Relaxed structures from a DFT study of these cases:
- an O vacancy with added 2 F near the interface of HfO2/SiO2 on Si(001) (model 2)
- an O vacancy near the interface of HfO2/SiO2 on Si(001) (model 2)

They can include metastable forms and reference structures, such as a clean host or a free molecule. Learned potentials proposed many of the starting structures, and made any amorphous part.

A periodic cell (F2H4Hf33O129Si122, charge +1, net moment 1 μB), relaxed in r2SCAN:
290
Lattice="10.8885 0 0 0 10.8885 0 -0.2638 -0.329 39.0348" pbc="T T T"
O 7.946 7.973 0.179
O 2.737 8.056 0.238
O 2.661 2.558 0.338
Si 1.648 6.877 0.55
Si 9.016 9.167 0.516
Si 7.349 1.619 0.596
Si 6.832 6.865 0.64
Si 1.567 1.405 0.7
Si 8.97 3.431 0.675
Si 3.843 9.178 0.695
Si 3.738 3.702 0.759
Si 10.772 8.009 1.705
Si 5.459 2.508 1.827
Si 10.762 2.522 1.926
Si 8.024 5.222 1.878
Si 2.61 5.301 2.041
Si 5.361 8.021 2.05
Si 2.669 10.71 2.008
Si 8.085 10.749 2.012
Si 9.458 6.624 3.162
Si 1.213 9.324 3.224
Si 4.087 1.189 3.275
Si 1.201 3.927 3.305
Si 6.688 3.905 3.288
Si 9.51 1.137 3.354
Si 4.015 6.617 3.367
Si 6.695 9.418 3.361
Si 8.087 2.539 4.635
Si 2.656 2.558 4.607
Si 2.595 7.995 4.635
Si 8.109 7.985 4.602
Si 5.358 5.237 4.7
Si 10.756 5.3 4.65
Si 5.344 10.739 4.734
Si 10.834 10.662 4.696
Si 1.318 1.175 5.987
Si 6.734 1.207 6.034
Si 3.982 3.896 6.036
Si 9.423 3.911 6.001
Si 1.258 6.633 6.005
Si 6.741 6.628 5.987
Si 3.955 9.346 6.016
Si 9.441 9.324 6.024
Si 10.819 2.539 7.335
Si 5.348 7.976 7.348
Si 5.369 2.552 7.401
Si 2.621 5.277 7.378
Si 8.073 5.266 7.374
Si 10.802 7.975 7.394
Si 2.629 10.71 7.395
Si 8.078 10.708 7.379
Si 4.009 1.17 8.728
Si 9.452 1.195 8.712
Si 1.267 3.901 8.717
Si 3.993 6.631 8.741
Si 9.432 6.612 8.73
Si 6.705 9.332 8.713
Si 6.732 3.92 8.757
Si 1.264 9.346 8.751
Si 2.648 2.544 10.063
Si 8.13 2.57 10.114
Si 10.779 5.245 10.086
Si 5.358 5.272 10.111
Si 2.638 7.999 10.124
Si 8.064 7.969 10.082
Si 5.361 10.693 10.085
Si 10.754 10.691 10.091
Si 1.247 1.188 11.366
Si 6.759 1.161 11.392
Si 4.019 3.874 11.443
Si 1.227 6.612 11.427
Si 9.469 3.938 11.539
Si 6.728 6.625 11.473
Si 9.382 9.33 11.466
Si 4.013 9.364 11.487
Si 2.611 5.249 12.741
Si 0.001 2.529 12.825
Si 5.443 2.504 12.768
Si 5.406 8.003 12.85
Si 10.741 7.956 12.815
Si 8.024 10.699 12.838
Si 2.584 10.771 12.754
Si 8.072 5.311 12.912
Si 3.976 1.22 14.089
Si 9.485 1.163 14.109
Si 3.987 6.592 14.061
Si 1.247 9.355 14.064
Si 1.42 3.84 14.209
Si 6.744 3.868 14.225
Si 9.36 6.729 14.33
Si 6.618 9.43 14.312
Si 4.957 4.9 15.321
Si 10.646 5.022 15.321
Si 2.757 8.113 15.333
Si 3.42 3.09 15.434
Si 10.654 10.53 15.435
F 6.707 1.167 15.453
Si 7.948 2.239 15.503
Si 4.824 10.483 15.58
F 9.503 3.927 15.705
Si 8.264 8.469 15.704
O 3.82 9.222 15.871
O 9.515 9.48 15.997
H 0.429 0.273 16.605
O 2.015 7.399 16.584
H 5.254 5.276 16.732
O 0.388 5.304 16.768
O 3.792 2.682 16.994
O 4.867 0.284 17.062
O 8.29 2.117 17.093
O 7.559 8.321 17.181
Si 1.162 6.453 17.564
Si 4.62 1.638 17.928
O 0.014 7.348 18.243
O 7.602 -0.149 18.418
Si 7.653 1.495 18.468
O 6.097 2.038 18.503
O 2.152 5.641 18.553
Si 7.587 9.129 18.608
O 3.887 7.473 19.098
O 3.602 1.528 19.206
O 8.911 8.656 19.41
O 6.328 8.581 19.497
O 4.159 9.994 19.468
Si 10.338 7.918 19.643
O 8.601 2.01 19.666
Si 3.078 6.217 19.741
Si 4.76 8.571 19.912
Si 3.628 0.362 20.302
O 4.193 5.203 20.279
O 0.579 8.796 20.32
O 10.435 3.83 20.608
O 9.942 6.619 20.595
O 6.795 5.83 20.806
Si 9.636 2.418 20.882
O 2.016 6.591 20.933
O 2.215 -0.091 20.995
O 10.729 1.18 21.054
Si 5.428 5.143 21.324
O 4.573 0.72 21.546
O 4.279 8.373 21.465
O 5.581 3.589 21.702
O 6.98 10.491 21.73
Hf 8.267 6.716 21.771
Hf 1.946 8.533 21.769
Hf 0.253 5.262 21.865
Si 1.011 0.57 21.978
O 9.121 8.659 22.235
O 8.769 2.467 22.258
Si 5.706 0.248 22.553
O 6.843 7.993 22.686
Si 7.73 9.393 22.678
O 0.669 10.036 22.732
O 5.094 5.785 22.834
O 9.224 5.461 22.88
O 1.673 1.597 22.985
O 0.574 7.389 23.005
O 0.021 3.72 23.084
O 2.049 5.057 23.153
O 6.115 1.518 23.488
Hf 5.427 3.537 23.645
O 2.932 8.226 23.565
Hf 4.935 7.74 23.66
O 5.422 10.013 23.722
Hf 9.146 3.367 23.979
Hf 10.364 8.903 24.083
O 8.199 10.113 24.052
Hf 1.645 3.226 24.158
O 3.7 2.802 24.331
O 7.215 4.013 24.308
Hf 1.962 6.594 24.506
O 8.947 7.758 25.02
Hf 6.72 0.387 25.25
O -0.106 2.442 25.245
O 3.825 6.55 25.198
O 8.283 1.882 25.305
O 6.158 7.508 25.32
O 0.648 5.246 25.369
O 0.104 10.288 25.453
O 0.66 7.857 25.653
O 5.222 4.344 25.886
O 9.107 4.503 25.963
O 5.849 1.927 26.18
O 2.074 3.376 26.174
Hf 9.974 6.363 26.153
Hf 9.825 0.853 26.31
Hf 3.926 2.68 26.442
Hf 7.179 3.594 26.424
Hf 7.48 8.551 26.512
O 5.743 10.015 26.465
O 8.241 10.472 26.549
Hf 5.166 6.258 26.774
Hf 0.245 3.731 27.055
O 3.309 0.882 27.2
Hf 1.24 9.472 27.191
O 3.111 8.714 27.301
O 8.947 7.536 27.526
O 6.851 5.229 27.555
O 9.739 2.348 27.706
O 0.063 0.069 27.913
O -0.136 5.582 27.893
O 6.221 7.753 27.887
Hf 4.529 10.059 28.154
O 7.256 2.79 28.326
O 3.817 6.098 28.255
O 3.866 3.371 28.35
O 1.127 2.705 28.542
O 0.756 8.071 28.522
O 6.472 10.06 29.115
Hf 2.835 1.711 29.156
O 2.362 10.223 29.185
Hf 9.933 7.124 29.321
Hf 2.732 7.605 29.251
O 4.645 0.821 29.378
Hf 10.482 1.386 29.461
Hf 7.173 4.482 29.544
O 8.61 0.715 29.623
Hf 6.614 1.254 29.569
O 4.416 8.565 29.686
O 8.889 5.425 29.757
Hf 6.365 8.066 29.944
Hf 4.107 4.652 30.011
O 5.901 5.98 30.015
O 8.51 8.368 30.121
O 5.671 3.154 30.28
O 1.426 1.234 30.523
O 2.694 5.948 30.519
O 2.908 3.16 30.831
O 10.49 10.406 30.794
O -0.163 6.441 31.03
O 10.465 2.845 31.052
O 1.866 8.2 31.06
Hf 1.622 10.17 31.179
Hf 8.512 10.266 31.226
O 7.849 3.805 31.396
O 7.026 1.088 31.507
Hf 9.696 4.714 31.588
O 6.74 9.2 31.691
Hf 1.363 2.698 32.028
O 3.372 10.411 32.051
O 4.928 4.681 32.159
Hf 1.564 6.515 32.248
Hf 6.157 2.834 32.329
O 0.808 4.571 32.497
O 5.41 7.37 32.561
O 1.102 0.703 32.912
O 4.735 1.573 32.952
Si 4.749 5.972 33.15
Si 6.169 8.701 33.132
O 8.861 10.311 33.204
Si 4.185 0.109 33.304
O 9.009 5.395 33.299
O 3.192 6.246 33.371
O 0.587 7.607 33.586
O 5.256 9.863 33.782
O 6.623 3.32 34.182
O 7.398 8.401 34.158
Si 1.65 0.889 34.42
O 1.58 2.589 34.381
O 5.62 5.754 34.488
O 3.131 0.31 34.569
Si 8.548 9.509 34.568
Si 9.251 5.15 34.861
O 10.186 3.806 35.014
Si 0.043 7.643 35.085
Si 6.426 4.54 35.191
O 9.904 8.891 35.23
Si 0.803 3.552 35.514
O 10.066 6.353 35.54
O 0.723 0.379 35.632
O 1.648 4.884 35.738
O 7.888 4.999 35.711
O 7.896 10.391 35.791
O 1.345 7.547 36.098
O 5.505 4.233 36.492
Si 1.939 6.161 36.705
O 0.737 2.654 36.865
O 3.555 6.176 36.91
Si 0.217 1.121 36.984
O 9.505 1.088 37.108
Si 8.338 -0.029 37.26
Si 4.687 5.171 37.508
O 7.101 0.655 38.093
O 1.159 5.862 38.123
O 8.978 9.637 38.148
O 0.841 0.432 38.307
H 9.084 3.504 38.331
O 3.928 4.108 38.445
O 5.751 6.047 38.364
H 4.208 9.441 38.522

A periodic cell (F2H4Hf33O129Si122, charge +2), relaxed in r2SCAN:
290
Lattice="10.8885 0 0 0 10.8885 0 -0.2638 -0.329 39.0348" pbc="T T T"
O 7.947 7.98 0.189
O 2.736 8.067 0.242
O 2.663 2.565 0.346
Si 1.652 6.883 0.528
Si 9.016 9.176 0.5
Si 7.354 1.628 0.573
Si 6.828 6.87 0.625
Si 1.567 1.409 0.684
Si 8.975 3.444 0.652
Si 3.739 3.712 0.747
Si 3.847 9.19 0.676
Si 10.775 8.017 1.703
Si 5.464 2.513 1.825
Si 10.76 2.534 1.917
Si 8.027 5.228 1.871
Si 2.609 5.312 2.038
Si 5.359 8.031 2.043
Si 2.672 10.717 2.003
Si 8.085 10.761 2.008
Si 9.457 6.631 3.151
Si 1.214 9.334 3.215
Si 9.509 1.15 3.344
Si 4.088 1.196 3.264
Si 1.202 3.935 3.293
Si 6.69 3.914 3.279
Si 6.697 9.425 3.348
Si 4.013 6.628 3.358
Si 8.086 2.549 4.636
Si 2.656 2.565 4.605
Si 10.755 5.308 4.647
Si 2.593 8.006 4.635
Si 8.11 7.99 4.6
Si 5.358 5.245 4.696
Si 5.346 10.748 4.731
Si 10.833 10.672 4.691
Si 1.316 1.183 5.981
Si 6.733 1.215 6.029
Si 3.981 3.905 6.028
Si 9.423 3.922 5.996
Si 1.256 6.641 5.999
Si 6.739 6.636 5.982
Si 9.441 9.333 6.017
Si 3.956 9.356 6.009
Si 10.818 2.548 7.337
Si 5.347 7.985 7.35
Si 5.367 2.561 7.401
Si 2.619 5.284 7.379
Si 8.072 5.276 7.375
Si 10.799 7.984 7.395
Si 2.628 10.719 7.394
Si 8.079 10.715 7.381
Si 4.006 1.18 8.725
Si 9.449 1.204 8.71
Si 1.264 3.911 8.715
Si 3.991 6.64 8.738
Si 9.43 6.621 8.73
Si 6.704 9.34 8.711
Si 1.263 9.355 8.747
Si 6.732 3.928 8.754
Si 2.646 2.553 10.067
Si 8.127 2.577 10.12
Si 5.358 5.282 10.113
Si 10.777 5.253 10.093
Si 2.633 8.005 10.127
Si 8.061 7.978 10.089
Si 5.359 10.702 10.088
Si 10.756 10.701 10.095
Si 1.246 1.2 11.368
Si 6.754 1.17 11.394
Si 4.018 3.885 11.44
Si 1.224 6.621 11.43
Si 9.465 3.945 11.541
Si 6.726 6.632 11.476
Si 9.382 9.341 11.465
Si 4.01 9.371 11.483
Si 2.611 5.257 12.748
Si -0.001 2.535 12.835
Si 5.439 2.516 12.778
Si 10.738 7.965 12.825
Si 8.024 10.709 12.846
Si 2.583 10.778 12.761
Si 8.07 5.319 12.922
Si 5.4 8.011 12.857
Si 3.974 1.229 14.09
Si 9.484 1.17 14.116
Si 3.985 6.598 14.068
Si 1.244 9.366 14.068
Si 1.424 3.843 14.211
Si 6.742 3.877 14.234
Si 9.359 6.737 14.334
Si 6.615 9.438 14.308
Si 4.961 4.915 15.337
Si 10.645 5.025 15.334
Si 2.747 8.115 15.348
F 6.7 1.168 15.436
Si 10.655 10.54 15.45
Si 7.94 2.237 15.516
Si 3.427 3.1 15.454
Si 4.816 10.489 15.597
F 9.5 3.928 15.693
Si 8.259 8.478 15.72
O 3.815 9.225 15.869
O 9.512 9.487 15.989
H 0.429 0.279 16.621
O 1.99 7.399 16.577
H 5.263 5.297 16.743
O 0.392 5.295 16.774
O 3.794 2.689 17.003
O 4.857 0.299 17.063
O 8.283 2.111 17.096
O 7.547 8.331 17.181
Si 1.157 6.449 17.582
Si 4.617 1.645 17.952
O 0.001 7.334 18.251
O 7.588 -0.147 18.413
Si 7.651 1.494 18.485
O 6.097 2.045 18.505
O 2.167 5.641 18.544
Si 7.581 9.132 18.624
O 3.876 7.487 19.089
O 3.594 1.534 19.216
O 8.917 8.666 19.396
O 6.322 8.575 19.496
O 4.172 10.01 19.462
O 8.605 2.007 19.668
Si 3.084 6.223 19.744
Si 10.331 7.913 19.658
Si 4.752 8.578 19.913
Si 3.624 0.361 20.314
O 4.21 5.218 20.268
O 0.581 8.789 20.315
O 10.432 3.833 20.602
O 9.928 6.616 20.605
O 6.808 5.823 20.815
Si 9.639 2.422 20.892
O 2.014 6.585 20.927
O 2.21 -0.097 20.992
O 10.729 1.182 21.059
Si 5.434 5.144 21.33
O 4.267 8.379 21.46
O 4.57 0.721 21.552
O 5.573 3.589 21.702
O 6.974 10.482 21.724
Hf 8.268 6.702 21.804
Hf 1.941 8.526 21.778
Hf 0.256 5.254 21.877
Si 1.009 0.565 21.983
O 9.117 8.651 22.226
O 8.762 2.47 22.257
Si 5.706 0.242 22.556
O 6.841 7.989 22.692
Si 7.73 9.389 22.674
O 0.665 10.028 22.728
O 5.095 5.79 22.834
O 9.241 5.449 22.904
O 1.681 1.583 22.99
O 0.573 7.383 23.004
O 0.029 3.692 23.07
O 2.046 5.052 23.152
O 6.121 1.511 23.486
Hf 5.431 3.524 23.647
O 2.931 8.22 23.567
Hf 4.936 7.735 23.671
O 5.423 10.007 23.724
Hf 9.154 3.362 23.984
O 8.208 10.113 24.042
Hf 10.36 8.9 24.087
Hf 1.65 3.217 24.159
O 3.703 2.793 24.33
O 7.219 4.007 24.306
Hf 1.96 6.588 24.51
O 8.943 7.751 25.016
O -0.101 2.437 25.246
O 3.823 6.544 25.201
Hf 6.727 0.38 25.251
O 8.287 1.876 25.305
O 6.157 7.5 25.324
O 0.643 5.237 25.36
O 0.108 10.281 25.452
O 0.657 7.849 25.652
O 5.225 4.336 25.882
O 9.107 4.494 25.965
Hf 9.971 6.355 26.15
O 5.851 1.92 26.175
O 2.078 3.376 26.173
Hf 9.829 0.846 26.31
Hf 3.928 2.672 26.441
Hf 7.181 3.587 26.424
Hf 7.479 8.543 26.518
O 5.748 10.008 26.467
O 8.246 10.462 26.544
Hf 5.165 6.247 26.776
Hf 0.249 3.725 27.055
O 3.31 0.873 27.2
Hf 1.243 9.464 27.193
O 3.114 8.704 27.302
O 8.946 7.527 27.526
O 6.849 5.22 27.558
O 9.741 2.341 27.706
O 0.065 0.062 27.913
O -0.133 5.578 27.889
O 6.218 7.745 27.889
Hf 4.532 10.049 28.154
O 7.256 2.781 28.326
O 3.871 3.362 28.35
O 3.818 6.087 28.259
O 1.13 2.698 28.54
O 0.758 8.063 28.523
O 6.478 10.05 29.117
Hf 2.838 1.704 29.153
O 2.363 10.212 29.184
Hf 9.937 7.113 29.318
Hf 2.734 7.597 29.252
O 4.646 0.809 29.378
Hf 10.484 1.379 29.457
Hf 7.175 4.473 29.544
O 8.611 0.708 29.623
Hf 6.614 1.246 29.568
O 4.418 8.557 29.689
O 8.893 5.412 29.755
Hf 6.366 8.055 29.943
Hf 4.11 4.645 30.009
O 5.903 5.97 30.019
O 8.512 8.357 30.119
O 5.672 3.146 30.283
O 1.427 1.226 30.52
O 2.698 5.94 30.525
O 2.909 3.152 30.829
O 10.491 10.396 30.792
O 10.467 2.842 31.046
O -0.163 6.431 31.031
O 1.867 8.191 31.062
Hf 1.623 10.161 31.173
Hf 8.513 10.252 31.213
O 7.849 3.8 31.402
O 7.022 1.079 31.507
Hf 9.696 4.706 31.587
O 6.741 9.185 31.694
Hf 1.365 2.692 32.021
O 3.369 10.405 32.054
O 4.927 4.671 32.165
Hf 1.564 6.505 32.244
Hf 6.157 2.823 32.327
O 0.807 4.562 32.504
O 5.403 7.36 32.574
O 1.099 0.699 32.91
O 4.733 1.568 32.961
Si 6.165 8.692 33.133
Si 4.743 5.961 33.155
O 8.867 10.3 33.196
Si 4.185 0.102 33.305
O 9.012 5.389 33.304
O 3.185 6.233 33.383
O 0.583 7.601 33.584
O 5.255 9.857 33.785
O 6.632 3.307 34.185
O 7.393 8.395 34.164
Si 1.651 0.881 34.413
O 1.585 2.58 34.386
O 5.611 5.74 34.499
O 3.128 0.297 34.574
Si 8.548 9.501 34.555
Si 9.253 5.145 34.863
O 10.187 3.799 35.026
Si 0.038 7.639 35.078
Si 6.433 4.529 35.186
O 9.898 8.884 35.236
Si 0.808 3.546 35.507
O 10.072 6.345 35.548
O 0.716 0.375 35.629
O 1.657 4.876 35.736
O 7.89 4.995 35.717
O 7.901 10.398 35.778
O 1.344 7.55 36.096
O 5.517 4.223 36.499
Si 1.941 6.161 36.683
O 0.745 2.654 36.869
O 3.557 6.182 36.906
Si 0.219 1.124 36.972
O 9.507 1.097 37.121
Si 8.34 -0.022 37.239
Si 4.691 5.175 37.487
O 7.101 0.655 38.084
O 1.167 5.862 38.115
O 8.974 9.644 38.141
O 0.841 0.433 38.303
H 9.095 3.528 38.314
O 3.933 4.123 38.446
O 5.748 6.057 38.356
H 4.21 9.451 38.503

A periodic cell (F2H4Hf33O129Si122), relaxed in r2SCAN:
290
Lattice="10.8885 0 0 0 10.8885 0 -0.2638 -0.329 39.0348" pbc="T T T"
O 7.944 7.976 0.169
O 2.735 8.055 0.229
O 2.656 2.562 0.327
Si 9.015 9.167 0.531
Si 7.343 1.619 0.614
Si 1.644 6.88 0.567
Si 1.564 1.412 0.715
Si 8.963 3.428 0.694
Si 6.833 6.87 0.654
Si 3.837 9.177 0.71
Si 3.735 3.701 0.77
Si 10.768 8.011 1.704
Si 5.452 2.514 1.827
Si 10.76 2.521 1.933
Si 8.02 5.227 1.883
Si 2.609 5.3 2.041
Si 2.663 10.714 2.011
Si 8.082 10.747 2.015
Si 5.359 8.021 2.053
Si 9.455 6.627 3.172
Si 1.209 9.324 3.233
Si 4.083 1.192 3.284
Si 1.198 3.93 3.316
Si 6.684 3.906 3.295
Si 9.508 1.135 3.363
Si 4.013 6.616 3.374
Si 6.69 9.422 3.372
Si 8.084 2.539 4.633
Si 2.653 2.561 4.607
Si 2.593 7.994 4.632
Si 8.104 7.99 4.601
Si 5.354 5.238 4.701
Si 10.753 5.302 4.652
Si 5.337 10.741 4.735
Si 10.832 10.662 4.698
Si 1.317 1.177 5.991
Si 6.73 1.209 6.038
Si 3.978 3.897 6.042
Si 9.418 3.912 6.006
Si 1.256 6.636 6.01
Si 6.738 6.63 5.991
Si 3.95 9.346 6.021
Si 9.437 9.325 6.031
Si 10.816 2.541 7.331
Si 5.344 7.978 7.345
Si 5.365 2.553 7.398
Si 2.617 5.279 7.376
Si 8.069 5.267 7.371
Si 10.8 7.977 7.39
Si 2.626 10.711 7.393
Si 8.073 10.71 7.376
Si 4.005 1.171 8.731
Si 9.448 1.197 8.713
Si 1.264 3.902 8.718
Si 3.99 6.633 8.743
Si 9.43 6.614 8.73
Si 6.7 9.334 8.715
Si 6.726 3.923 8.76
Si 1.259 9.349 8.754
Si 2.644 2.546 10.058
Si 8.127 2.573 10.107
Si 10.775 5.246 10.079
Si 5.352 5.272 10.107
Si 2.636 8.003 10.12
Si 8.062 7.971 10.074
Si 5.357 10.694 10.081
Si 10.748 10.692 10.086
Si 1.244 1.187 11.366
Si 6.759 1.163 11.39
Si 4.016 3.873 11.444
Si 1.226 6.612 11.423
Si 9.467 3.94 11.537
Si 6.725 6.628 11.469
Si 9.379 9.328 11.466
Si 4.011 9.367 11.489
Si 2.609 5.249 12.734
Si 2.581 10.774 12.747
Si -0.003 2.531 12.817
Si 5.441 2.502 12.761
Si 5.407 8.004 12.841
Si 10.741 7.956 12.806
Si 8.021 10.699 12.829
Si 8.068 5.311 12.902
Si 3.973 1.222 14.09
Si 9.481 1.164 14.105
Si 3.985 6.595 14.055
Si 1.245 9.354 14.063
Si 1.411 3.846 14.208
Si 6.74 3.869 14.22
Si 9.356 6.731 14.323
Si 6.616 9.432 14.311
Si 4.948 4.896 15.31
Si 10.639 5.028 15.311
Si 2.764 8.118 15.32
Si 3.409 3.092 15.422
Si 10.648 10.529 15.424
F 6.707 1.173 15.472
Si 7.948 2.246 15.494
Si 4.827 10.486 15.566
F 9.501 3.934 15.718
Si 8.264 8.469 15.688
O 3.821 9.226 15.876
O 9.511 9.482 16.006
H 0.424 0.271 16.598
O 2.04 7.401 16.589
H 5.243 5.268 16.724
O 0.377 5.32 16.766
O 3.787 2.682 16.991
O 4.872 0.277 17.064
O 8.295 2.123 17.093
O 7.565 8.319 17.181
Si 1.165 6.463 17.547
Si 4.621 1.637 17.91
O 0.029 7.373 18.236
O 7.611 -0.147 18.428
Si 7.652 1.499 18.456
O 6.096 2.037 18.504
O 2.134 5.646 18.561
Si 7.589 9.13 18.596
O 3.894 7.464 19.108
O 3.607 1.527 19.201
O 8.902 8.647 19.424
O 6.332 8.587 19.502
O 4.148 9.985 19.477
Si 10.343 7.928 19.63
O 8.594 2.016 19.667
Si 3.07 6.215 19.738
Si 4.766 8.568 19.914
Si 3.631 0.366 20.295
O 4.173 5.194 20.291
O 0.573 8.807 20.33
O 10.439 3.826 20.616
O 9.955 6.623 20.584
O 6.781 5.838 20.796
Si 9.631 2.415 20.875
O 2.015 6.6 20.939
O 2.218 -0.084 21.001
O 10.725 1.178 21.05
Si 5.421 5.143 21.319
O 4.573 0.722 21.544
O 4.288 8.37 21.473
O 5.586 3.592 21.703
Hf 8.265 6.732 21.736
O 6.986 10.501 21.738
Hf 1.948 8.541 21.763
Hf 0.248 5.272 21.854
Si 1.01 0.576 21.975
O 9.124 8.669 22.243
O 8.776 2.465 22.261
Si 5.706 0.256 22.553
O 6.844 7.997 22.68
Si 7.73 9.398 22.682
O 0.673 10.045 22.738
O 5.092 5.783 22.835
O 9.206 5.476 22.854
O 1.66 1.614 22.981
O 0.573 7.397 23.008
O 0.012 3.75 23.1
O 2.05 5.064 23.154
O 6.109 1.525 23.491
Hf 5.422 3.549 23.644
O 2.932 8.233 23.564
Hf 4.934 7.745 23.65
O 5.421 10.02 23.722
Hf 9.138 3.372 23.976
Hf 10.366 8.907 24.079
O 8.191 10.113 24.062
Hf 1.639 3.237 24.159
O 3.696 2.812 24.332
O 7.21 4.02 24.31
Hf 1.962 6.601 24.502
O 8.951 7.764 25.025
Hf 6.715 0.393 25.25
O -0.11 2.449 25.246
O 3.826 6.557 25.196
O 8.28 1.889 25.307
O 6.158 7.518 25.317
O 0.654 5.255 25.377
O 0.1 10.294 25.456
O 0.663 7.864 25.655
O 5.22 4.351 25.889
O 9.107 4.513 25.962
O 5.846 1.934 26.183
O 2.069 3.377 26.176
Hf 9.978 6.371 26.156
Hf 9.822 0.86 26.312
Hf 3.924 2.689 26.443
Hf 7.178 3.601 26.424
Hf 7.482 8.558 26.509
O 5.738 10.022 26.466
O 8.237 10.482 26.555
Hf 5.168 6.268 26.772
Hf 0.243 3.737 27.057
O 3.308 0.89 27.202
Hf 1.238 9.479 27.19
O 3.109 8.725 27.3
O 8.948 7.546 27.528
O 6.852 5.237 27.553
O 9.738 2.354 27.709
O 0.062 0.077 27.914
O -0.138 5.587 27.897
O 6.225 7.761 27.887
Hf 4.527 10.069 28.156
O 7.256 2.798 28.325
O 3.818 6.109 28.251
O 3.863 3.381 28.351
O 1.125 2.712 28.545
O 0.755 8.079 28.522
O 6.469 10.069 29.114
Hf 2.834 1.72 29.161
O 2.364 10.234 29.188
Hf 9.931 7.135 29.325
Hf 2.73 7.614 29.251
O 4.645 0.832 29.379
Hf 10.483 1.392 29.466
Hf 7.172 4.49 29.543
O 8.61 0.723 29.623
Hf 6.616 1.263 29.571
O 4.416 8.572 29.684
O 8.885 5.438 29.759
Hf 6.366 8.077 29.946
Hf 4.106 4.661 30.012
O 5.9 5.988 30.011
O 8.51 8.379 30.124
O 5.671 3.162 30.277
O 1.427 1.242 30.528
O 2.691 5.956 30.514
O 2.908 3.167 30.833
O 10.49 10.416 30.797
O -0.162 6.451 31.028
O 10.464 2.848 31.058
O 1.866 8.209 31.059
Hf 1.623 10.179 31.187
Hf 8.511 10.281 31.238
O 7.851 3.81 31.391
O 7.031 1.097 31.508
Hf 9.698 4.722 31.588
O 6.74 9.215 31.689
Hf 1.364 2.705 32.037
O 3.376 10.415 32.049
O 4.931 4.69 32.153
Hf 6.158 2.846 32.331
Hf 1.564 6.525 32.252
O 0.811 4.581 32.49
O 5.42 7.38 32.547
O 1.107 0.707 32.916
O 4.739 1.579 32.941
Si 4.758 5.984 33.144
Si 6.175 8.71 33.132
O 8.856 10.324 33.211
Si 4.188 0.117 33.303
O 9.007 5.402 33.292
O 3.2 6.261 33.358
O 0.592 7.615 33.586
O 5.258 9.87 33.779
O 6.615 3.334 34.179
O 7.404 8.408 34.152
Si 1.652 0.899 34.427
O 1.58 2.6 34.376
O 5.632 5.769 34.477
O 3.138 0.324 34.565
Si 8.549 9.52 34.581
Si 9.251 5.157 34.858
O 10.189 3.816 34.997
Si 0.049 7.651 35.09
Si 6.421 4.552 35.198
O 9.913 8.902 35.222
Si 0.801 3.563 35.519
O 10.061 6.364 35.529
O 0.731 0.387 35.636
O 1.641 4.898 35.736
O 7.889 5.003 35.704
O 7.892 10.388 35.801
O 1.349 7.55 36.096
O 5.495 4.247 36.485
Si 1.939 6.165 36.723
O 0.731 2.66 36.858
O 3.557 6.177 36.908
Si 0.215 1.124 36.995
O 9.503 1.085 37.089
Si 8.335 -0.028 37.278
Si 4.685 5.175 37.526
O 7.101 0.664 38.096
O 1.153 5.867 38.128
O 8.981 9.638 38.152
O 0.838 0.44 38.312
H 9.075 3.49 38.345
O 3.922 4.104 38.442
O 5.755 6.047 38.368
H 4.203 9.442 38.537
